We ran PBE on Co3PtSi4 [R3] and found that its volume is 11.9 Å³/atom.